The point defect C_i⁰ in Ba4CaSn3O12 (Im-3m, No. 229) (supercell of 40 atoms) was studied in PBEsol, where its density of states within about 0.4 eV of the Fermi energy equals 0.000 states/eV per atom.

Mo3B2 (P4/mbm, No. 127) was studied in LAK, where its density of states within about 0.4 eV of the Fermi energy equals 0.471 states/eV per atom.

Within r2SCAN+SOC, a neutral Ti vacancy in Ti2MoAl (P4/mmm) (32-atom cell) is found to have a density of states within about 0.4 eV of the Fermi energy of 0.759 states/eV per atom.

Within OFR2, the point defect Sb_Au⁰ in SrAu4Sb (F-43m, No. 216) (supercell of 24 atoms) is found to have a density of states within about 0.4 eV of the Fermi energy of 0.281 states/eV per atom.